First-principles data

crystal; case; theory; remark; result
the reaction BHOC(CF3)(CHC(CF3)(O))* → BOC(CF3)(CHC(CF3)(O))* + H* on Ru(0001); -; optB88-vdW//rev-vdW-DF2; not checked against measurements; reaction energy (each species adsorbed separately) 0.05 eV
WO* dissociation to W* and O* on the W(110) surface; -; r2SCAN+rVV10//rev-vdW-DF2; this method puts whole depositions too far uphill; reaction energy (each species adsorbed separately) -0.68 eV
dissociation of adsorbed CH3CHCH3 into adsorbed CH3CCH3 and adsorbed H on the Si-terminated (021) surface of C49-TiSi2 (indexed with a < c < b); -; RPBE//rev-vdW-DF2; not checked against measurements; reaction energy (each species adsorbed separately) 0.73 eV
H-transfer step from adsorbed SiH4 to the Mo(110) surface, SiH4* → SiH3* + H*; -; r2SCAN+rVV10//rev-vdW-DF2; not checked against measurements; reaction energy (each species adsorbed separately) -0.39 eV
Cl atom transfer from adsorbed SiH2Cl2 to the Si-terminated NiSi2(111) surface, leaving SiH2Cl*; -; RPBE//rev-vdW-DF2; not checked against measurements; reaction energy (each species adsorbed separately) -0.74 eV
hydroxylated (0001) surface of α-Al2O3 with a bridging OH density of 15.3 nm⁻²; reaction O-H* + B2H6 → O-B2H5* + H2 (first ligand exchange), cell cross-section 1.37 nm² parallel to the surface; r2SCAN+rVV10; "not checked against measurements; other bonds change too"; "reaction energy (from the separated reactants to the separated products) 1.00 eV; reaction energy (from the separated reactants to the adsorbed products, before desorption) 0.88 eV; desorption energy of the gaseous product 0.12 eV"
amorphous SiO2 with 4.1 OH per nm²; reaction O-H* + GeH4 → O-GeH3* + H2, 1.45 nm² cell; optB88-vdW//r2SCAN+rVV10; "not checked against measurements; one patch of a glass that a learned potential made; the slab has a lower form"; "reaction energy (from the separated reactants to the adsorbed products) -0.40 eV; reaction energy (from the separated reactants to the separated products) -0.32 eV; desorption energy of the gaseous product 0.08 eV"
the reaction Mo((CH3)3CN)2(N(CH3)2)2(NH3)* → Mo((CH3)3CN)2(HN(CH3)2)(N(CH3)2)(NH2)* on Mo/N-terminated β-Mo2N(001); -; r2SCAN+rVV10//rev-vdW-DF2; "this method puts whole depositions too far uphill; the program warned about an electronic state"; reaction energy (each species adsorbed separately) 0.10 eV
β-Si3N4(0001) terminated with 6.0 NH2 and 6.0 NH groups per nm²; reaction N-H* + HfCl4 → N-HfCl3* + HCl (first ligand exchange), cell cross-section 1.50 nm² parallel to the surface; ωB97M-V//r2SCAN+rVV10; not checked against measurements; "reaction energy (from the separated reactants to the separated products) -0.42 eV; reaction energy (from the separated reactants to the separated products, at the best site found) -0.94 eV; reaction energy (from the separated reactants to the adsorbed products, before desorption) -0.82 eV; desorption energy of the gaseous product 0.40 eV"
reaction CuI* + Zn* → ZnI* + Cu* on Cu(111); -; r2SCAN+rVV10//rev-vdW-DF2; this method puts whole depositions too far uphill; reaction energy (each species adsorbed separately) 0.27 eV
surface reaction CHCC(O)CHCCC_ads → CHCC(O)CHC_ads + C2_ads over Ir(211); -; RPBE//rev-vdW-DF2; not checked against measurements; reaction energy (each species adsorbed separately) -0.43 eV
bare TiN(100); "reaction Mo(PhEt)2 → C16H19Mo* + H* (by C-H scission, on the surface's metal atoms; Mo(PhEt)2 = bis(ethylbenzene)molybdenum) at a full inhibitor layer of 3-hexyne (bound by hexyne → C6H9* + ½ H2; 2.8 per nm²), less one molecule per cell,, 1.78 nm² cell"; rev-vdW-DF2//r2SCAN+rVV10; "not checked against measurements; a spectator ligand has slipped on or left its metal; a structure isn't fully relaxed"; reaction energy (from the separated reactants to the adsorbed products) 0.58 eV